{"compound": "LuWN3", "space_group": "C2/c", "method": "r2SCAN meta-GGA", "V/N [Å3/atom]": 14}